| Formula | Space group | Theory | DOS within ~0.2 eV of E_F [states/eV per atom] |
|---|---|---|---|
| rutile VO2 | P42/mnm | DFT-PBEsol | 0.777 |